Simulation summary

Calculations on the removal of one surface atom as SiBr2(g) on H-terminated Si(110) (one H per top Si atom) with 7.2 H per nm² replaced by Br (1.25 nm^2 surface supercell) with rev-vdW-DF2//r²SCAN+rVV10 (remark: not checked against measurements; a rebuilt layer, which a real surface needn't reach; an upper bound) yield a removal energy (at the easiest site found, with any ligands taken from the surface) of 3.97 eV. Calculations on the removal of one surface atom as NH3(g) on initially bare AlN(10-10), after adsorbing 19.4 H per nm² (0.93 nm² cell) with RPBE//r²SCAN+rVV10 (remark: not checked against measurements; a rebuilt layer, which a real surface needn't reach; an upper bound) yield a removal energy (at the easiest site found, with any ligands taken from the surface) of 0.09 eV. Calculations on the removal of one surface atom as H2O(g) on surface obtained by adsorbing 5.4 HCl per nm² on bare a-Al2O3 (1.11 nm^2 surface supercell) with r²SCAN+rVV10 (remark: not checked against measurements; a rebuilt layer, which a real surface needn't reach; an upper bound; one patch of a glass that a learned potential made) yield a removal energy (at the easiest site found, with any ligands taken from the surface) of 1.34 eV. With RPBE//r²SCAN+rVV10, we obtain for the removal of one surface atom as HfCl4(g) on HfO2 (amorphous, initially bare) after 2-for-1 substitution of Cl for O at 2.5 O sites per square nanometer (1.20 nm^2 surface supercell) (remark: not checked against measurements; a rebuilt layer, which a real surface needn't reach; an upper bound; one patch of a glass that a learned potential made) a removal energy (at the easiest site found, with any ligands taken from the surface) of 3.16 eV. Calculations on the removal of one surface atom as Ru(g) on initially unpassivated RuAl(110) with bromine adsorbed to an areal density of 8.0 atoms/nm² (1.00 nm^2 surface supercell) with r²SCAN+rVV10 (remark: not checked against measurements; an upper bound; r2SCAN+rVV10's magnetism here may be an artefact) yield a removal energy (at the easiest site found, with any ligands taken from the surface) of 6.92 eV. With rev-vdW-DF2//r²SCAN+rVV10, we obtain for the removal of one surface atom as RuO4(g) on ruthenium (10-10) surface, bare before adsorption, with 6.5 × 10¹⁴ O atoms/cm² adsorbed (0.92 nm^2 surface supercell) (remark: not checked against measurements; an upper bound; r2SCAN+rVV10's magnetism here may be an artefact) a removal energy (at the easiest site found, with any ligands taken from the surface) of 8.81 eV. With RPBE//r²SCAN+rVV10, we obtain for the removal of one surface atom as CuBr(g) on copper (110) surface, bare before adsorption, with 2.8 × 10¹⁴ Br atoms/cm² adsorbed (0.72 nm^2 surface supercell) (remark: not checked against measurements; an upper bound) a removal energy (at the easiest site found, with any ligands taken from the surface) of 2.76 eV. With rev-vdW-DF2//r²SCAN+rVV10, we obtain for the removal of one surface atom as GeBr(g) on clean p(2×2)-reconstructed Ge(100) surface with asymmetric (buckled) dimers after uptake of 1.6 HBr/nm² (1.28 nm^2 surface supercell) (remark: not checked against measurements; an upper bound) a removal energy (at the easiest site found, with any ligands taken from the surface) of 3.85 eV. Calculations on the removal of one surface atom as SiO(g) on (2×1)-reconstructed Si0.5Ge0.5(100) surface with every dimer atom capped by a single Cl, after adsorbing 13.1 × 10¹⁴ O atoms/cm² (1.23 nm^2 surface supercell) with r²SCAN+rVV10 (remark: not checked against measurements; a rebuilt layer, which a real surface needn't reach; an upper bound; one random arrangement of the alloy) yield a removal energy (at the easiest site found, with any ligands taken from the surface) of 5.05 eV. Calculations on the removal of one surface atom as H2O(g) on otherwise bare In2O3(111) slab in the bixbyite structure carrying 5.1 adsorbed HF per nm² (1.78 nm^2 surface supercell) with rev-vdW-DF2//r²SCAN+rVV10 (remark: not checked against measurements; a rebuilt layer, which a real surface needn't reach; an upper bound) yield a removal energy (at the easiest site found, with any ligands taken from the surface) of 0.94 eV. With HSE06//r²SCAN+rVV10, we obtain for the removal of one surface atom as H2O(g) on otherwise bare Y2O3(111) slab in the bixbyite structure carrying 6.2 adsorbed HCl per nm² (1.94 nm^2 surface supercell) (remark: not checked against measurements; a rebuilt layer, which a real surface needn't reach; an upper bound) a removal energy (at the easiest site found, with any ligands taken from the surface) of 0.57 eV. With RPBE//r²SCAN+rVV10, we obtain for the removal of one surface atom as SiF4(g) on amorphous SiO2 with OH (rearranged, 5.5 HF adsorbed per nm²) (1.45 nm^2 surface supercell) (remark: not checked against measurements; a rebuilt layer, which a real surface needn't reach; an upper bound; one patch of a glass that a learned potential made) a removal energy (at the easiest site found, with any ligands taken from the surface) of 2.26 eV. Calculations on the removal of one surface atom as MoCl5(g) on molybdenum (100) surface, bare before adsorption, with 20.2 × 10¹⁴ Cl atoms/cm² adsorbed (0.79 nm^2 surface supercell) with RPBE//r²SCAN+rVV10 (remark: not checked against measurements; a rebuilt layer, which a real surface needn't reach; an upper bound; its electronic state is in doubt; r2SCAN+rVV10's magnetism here may be an artefact) yield a removal energy (at the easiest site found, with any ligands taken from the surface) of 0.91 eV. With r²SCAN+rVV10, we obtain for the removal of one surface atom as AlBr3(g) on aluminum (110) surface, bare before adsorption, with 8.9 × 10¹⁴ Br atoms/cm² adsorbed (0.90 nm^2 surface supercell) (remark: not checked against measurements; a rebuilt layer, which a real surface needn't reach; an upper bound) a removal energy (at the easiest site found, with any ligands taken from the surface) of 1.28 eV. Calculations on the removal of one surface atom as ZnCl2(g) on rearranged form of amorphous InGaZnO4 with OH, after replacing 6.9 OH per nm² by Cl (1.16 nm² cell) with r²SCAN+rVV10 (remark: not checked against measurements; a rebuilt layer, which a real surface needn't reach; an upper bound; one patch of a glass that a learned potential made) yield a removal energy (at the easiest site found, with any ligands taken from the surface) of 3.52 eV. Calculations on the removal of one surface atom as GaF3(g) on initially unpassivated GaN(10-10) with fluorine adsorbed to an areal density of 12.2 atoms/nm² (0.99 nm^2 surface supercell) with r²SCAN+rVV10 (remark: not checked against measurements; a rebuilt layer, which a real surface needn't reach; an upper bound) yield a removal energy (at the easiest site found, with any ligands taken from the surface) of 3.86 eV.